According to derived from perturbation theory for the dielectric response (r2SCAN), MoO3·H2O in P21/c has a largest principal refractive index of 2.29 and a maximum principal value of the molybdenum Born effective charge tensor of 8.74 e.

According to derived from perturbation theory for the dielectric response (r2SCAN), RbSbSe2 in C2/c has a largest principal refractive index of 2.90 and a ⟨Z*⟩(Sb) of 2.71 e.

According to derived from perturbation theory for the dielectric response (r2SCAN), AgScTe2 in R-3m has a largest principal refractive index of 3.61 and a maximum principal value of the scandium Born effective charge tensor of 4.77 e.

According to derived from perturbation theory for the dielectric response (r2SCAN), PdScAs in F4̄3m, #216 has a largest principal refractive index of 4.05 and a ⟨Z*⟩(Pd) of -1.97 e.

According to derived from perturbation theory for the dielectric response (r2SCAN), bismuth selenide in C2/m, #12 has a largest principal refractive index of 4.13 and a ⟨Z*⟩(Bi) of 4.39 e.

According to derived from perturbation theory for the dielectric response (r2SCAN), niobium oxytrichloride in P4̄2₁m, #113 has a largest principal refractive index of 2.02 and a maximum principal value of the niobium Born effective charge tensor of 7.70 e.

According to derived from perturbation theory for the dielectric response (r2SCAN), potassium metavanadate in P4mm, #99 has a largest principal refractive index of 2.80 and a maximum principal value of the vanadium Born effective charge tensor of 9.88 e.

According to derived from perturbation theory for the dielectric response (r2SCAN), Cd₂ZrF₈·6H₂O in C2/c, #15 has a largest principal refractive index of 1.54 and a maximum principal value of the zirconium Born effective charge tensor of 4.68 e.

According to derived from perturbation theory for the dielectric response (r2SCAN), Mo2O6·H2O in P-1 has a largest principal refractive index of 2.41 and a maximum principal value of the molybdenum Born effective charge tensor of 8.97 e.

At the derived from perturbation theory for the dielectric response (r2SCAN) level, Pb₂KSbTe₄ in R3m, #160 shows a largest principal refractive index of 4.30 and a ⟨Z*⟩(Sb) of 6.27 e.

According to derived from perturbation theory for the dielectric response (r2SCAN), Mo₂V₂O₁₁ in C2/m, #12 has a largest principal refractive index of 2.67 and a maximum principal value of the molybdenum Born effective charge tensor of 11.95 e.

At the derived from perturbation theory for the dielectric response (r2SCAN) level, PdSi₅P₄ in I4̄, #82 shows a largest principal refractive index of 4.01 and a ⟨Z*⟩(Pd) of -2.52 e.

According to derived from perturbation theory for the dielectric response (r2SCAN), Bi₂SnPo₂Te₂ in R3̄m, #166 has a largest principal refractive index of 6.72 and a ⟨Z*⟩(Bi) of 7.57 e.

According to derived from perturbation theory for the dielectric response (r2SCAN), PbRb₂Sb₄Te₈ in P2/m, #10 has a largest principal refractive index of 4.52 and a ⟨Z*⟩(Sb) of 5.63 e.

According to derived from perturbation theory for the dielectric response (r2SCAN), TaScS₄ in P2, #3 has a largest principal refractive index of 3.22 and a maximum principal value of the scandium Born effective charge tensor of 5.80 e.

At the derived from perturbation theory for the dielectric response (r2SCAN) level, Pb₂TlSbTe₄ in Cmmm, #65 shows a largest principal refractive index of 5.23 and a ⟨Z*⟩(Sb) of 7.78 e.